DFT results

Formula & Space group & System & Theory & Remark & Result \\
\hline
In2SnS & I-42d & Ge substituting for Sn, 1 in 8 & HISS & - & theoretical largest energy gap near the Fermi level 0.490 eV; theoretical HOMO-LUMO gap 0.490 eV \\
BaSrSn2F12 & R-3m & - & DFT (PBEsol) & - & ΔHf -3.07 eV/atom \\
La2Rh & R-3m & - & PET-OMat-S (machine-learned potential) & - & C44 15.01 GPa; Hill-averaged Poisson ratio 0.279; isotropic aggregate VP 2.298 km/s; transverse sound velocity vt of the polycrystalline aggregate 1.272 km/s; Debye temperature ΘD from the average sound velocity 132.0 K \\
TiVWMn & F-43m & (110) surface, 6.4 Å film & DFT (PBEsol) & - & vacuum work function 4.73 eV \\
Mn4Al13Si4 & I-4m2 & Cu substituting for Mn, 1 in 8 & DFT (PBEsol) & - & density of states within about 0.4 eV of the Fermi energy 0.462 states/eV per atom; M_tot per cell 0.000 μB; maximum local spin moment 0.000 μB \\
Pu2Pt2In(100) slab & P4/mbm & film 3.8 angstroms in thickness & DFT (r2SCAN) & not the ground state & net spin moment 2.26 μ_B/atom \\
In2GaPSb2(100) slab & I-4m2 & film 10.9 angstroms in thickness & hybrid DFT (HSE06) & - & electron affinity χ 3.85 eV \\
Y4RuIr2 & R-3m & - & DFT (r2SCAN) & - & density of states within about 0.2 eV of the Fermi energy 0.470 states/eV per atom \\
Ga8Al4AsPSb10 & Cm & - & PET-OMAD-S (machine-learned potential) & - & ΔHf -0.13 eV/atom \\
Mg2B & C2/m & C_B, 1 out of 18 & DFT (PBEsol) & - & density of states within about 0.4 eV of the Fermi energy 0.308 states/eV per atom \\
Ru5Co2 & R-3m & (11-20) surface, 5.3 Å film & DFT (PBEsol) & - & E_surf 3.02 J/m^2 \\
Ga5AlN3Sb3(010) slab & Cm & film 16.7 angstroms in thickness & hybrid DFT (HSE06) & - & electron affinity χ 3.83 eV \\
Hf2ZrN2 & R3m & C_N (next to 3 Hf and 3 Zr), 1 out of 14 & rev-vdW-DF2 & - & density of states within about 0.4 eV of the Fermi energy 0.436 states/eV per atom \\
MgYCo3Cu & R3m & - & PBEsol+DMFT & - & maximum PM-phase persistent d-shell moment 0.732 μB; max. d-shell μ_inst 1.544 μB; mass enhancement factor 2.475 \\
Y2Cu2P3 & P-1 & neutral P-on-Cu antisite (site 2 of 2), 28-atom cell & DFT (PBEsol) & - & density of states within about 0.4 eV of the Fermi energy 0.251 states/eV per atom \\
Ti2TaRh3 & P4/mmm & - & hybrid DFT (HSE06) & doubtful: it includes the strain energy of another functional's geometry & ΔHf -0.82 eV/atom \\